r2SCAN+rVV10 predicts that a Ga atom (in C2H6Ga; bonded to 2 C, and to Ge of the surface) of the adsorbed product of the step Ge-H* + GaMe3 → Ge-GaMe2* + CH4 on H-terminated Ge(100)-(2×1) (one H per dimer atom) (adsorption density 0.78 nm⁻²) (remark: the product may have lower forms) has a Ga-C bond distance of 1.96 Å, a Ga(adsorbate)-Ge(surface) bond distance of 2.45 Å and a Δz above the uppermost heavy atom of the adsorbate-free surface of 2.0 Å.